Computed values

Formula, Case, Functional, Remark, Energy released per atom when isolated adatoms aggregate into the cluster (positive if exothermic) [eV], Energy cost of splitting off one atom as an isolated adatom [eV], Formation energy per atom with respect to bulk metal [eV], Eb/n relative to isolated gas-phase atoms (positive = bound) [eV], "Fragmentation energy, N → 3 + 2 atoms, both fragments adsorbed [eV]"
Re_5 on clean ZrN(100), "putative global minimum, unreacted with the surface", r2SCAN+rVV10, this method missed its lab check, 1.73, 2.66, 2.02, 5.94, 4.02